Calculated properties

According to rev-vdW-DF2, CH3CH2CH2C on Ir(111) has a minimum bond length from adsorbed-species carbon to surface iridium of 2.03 Å and a r_max(C–C), adsorbate-internal bonds of 1.54 Å.

At the r2SCAN+rVV10 level, the etch step (*O)3Si(SH) + HCl(g) → (*O)3SiCl + H2S(g) (HCl replacing SH) on hydroxylated α-cristobalite SiO2(101) (4.9 OH/nm², single silanols) (1.63 nm² cell) shows a r(Si–Cl) (newly formed bond, product) of 2.04 Å.

According to r2SCAN meta-GGA, Al-site Ti at the [1-10] symmetric tilt Σ3 (112) grain boundary in CsCl-type IrAl (one solute atom per 0.88 nm²) (remark: not checked against measurements) has a minimum segregation energy over all sites, relative to a substitutional site in bulk IrAl (negative if bound) of -0.29 eV.

At the HSE06 (partly with r2SCAN force constants) + T-matrix and Boltzmann transport level, Sr on C's site in 3C-SiC (F-43m) (charge +4, no free-carrier scattering, 1e20 defects/cm³, 300 K, relaxation-time approximation) (remark: the same calculation in r2SCAN missed its lab check on dopants that give free carriers; the defect's scattering is probably a little low; from a small supercell, whose images affect the defect strongly; rough, as an atom is too loosely held to be harmonic) shows a phonon frequency f_50 at 50% of the accumulated κ_ph of 4.2 THz and a phonon MFP at 50% thermal conductivity accumulation of 370 nm.

At the ωB97M-V//ωB97X-D3(BJ) level, gaseous ZnCl(CO) (name: carbonylchlorozinc) (remark: not checked against measurements; a ligand is only loosely held, with no true bond) shows an adiabatic IP of 7.13 eV.

According to r2SCAN meta-GGA, the complex formed by a substitutional Si impurity at the Hf site and interstitial N (Si(Hf)–N(i)) in monoclinic HfO2 (charge +3, C1 symmetry, local vibrational mode: the 2nd highest of 4) (remark: its lab check passed, but had no case like this) has a ν_harm of 887 cm-1, a harmonic vibrational frequency with the defect's ¹⁴N replaced by ¹⁵N of 870 cm-1 and a harmonic frequency ω with an O atom 1.36 Å away from the defect's N labeled as ¹⁸O instead of ¹⁶O of 878 cm-1.

According to PBEsol on HSE06 geometries, a substitutional Re impurity at the Ga site (ReGa) in InGaZnO4 (No. 10) (Ga and Zn ordered in rows, charge +3, spin 1/2, about Cs symmetry, nucleus: In with 6 O at 2.11 to 2.36 Å, 3.72 Å from the atom with the most spin, mean of 2 alike) (remark: the sign means little, as η is near 1) has a quadrupolar coupling constant C_Q of ¹¹⁵In of 179 MHz.

According to r2SCAN + spin-orbit coupling, CuSe (No. 63) (r2SCAN structure, axes a < b < c) has a Sharvin conductance per unit area through the (111) plane of 0.376 ×10¹⁵ S/m².